Calculated properties

GeSe<sub>2</sub> (germanium diselenide), freestanding sheet; DFT-PBE; vacuum work function 5.62 eV